Crystal; Space group; Case; Method; Result
cubic Laves phase LaAl2; Fd-3m; (110) surface, ending in half a plane of Al over LaAl; r2SCAN meta-GGA; out-of-plane displacement of outer aluminum atoms (positive away from the slab centre) -0.28 Å
Bi2La6Sb3Se; C2/m; (11-2) facet, Bi2La6Sb3Se termination above Bi2La6Sb3Se; r2SCAN+rVV10; "out-of-plane displacement of outer bismuth atoms (positive away from the slab centre) 0.16 Å; out-of-plane displacement of outer selenium atoms (positive away from the slab centre) -0.15 Å"
Na2GeTeO6; P-31c; (0001) surface, ending in Na over 3 O; r2SCAN meta-GGA; out-of-plane displacement of outer sodium atoms (positive away from the slab centre) -0.25 Å
Ba2BiZrO6; P-1; (021) surface, ending in O over O; r2SCAN meta-GGA; out-of-plane displacement of outer oxygen atoms (positive away from the slab centre) -0.54 Å
BaTb2S4; Pnma; (100) surface, ending in Ba over S; r2SCAN+rVV10; out-of-plane displacement of outer barium atoms (positive away from the slab centre) -0.30 Å
Heusler InMnPd2; -; (111) facet, half a layer of Mn termination above Pd; r2SCAN meta-GGA; out-of-plane displacement of outer manganese atoms (positive away from the slab centre) -0.23 Å
Pd2SrGe2; I4/mmm; (101) facet, half a layer of Sr termination above Pd; r2SCAN meta-GGA; out-of-plane displacement of outer strontium atoms (positive away from the slab centre) -0.20 Å
UNa4O5; I4/m; (001) facet, UNa4O5 termination above UNa4O5; r2SCAN meta-GGA; "out-of-plane displacement of outer sodium atoms (positive away from the slab centre) 0.01 Å; out-of-plane displacement of outer uranium atoms (positive away from the slab centre) -0.02 Å"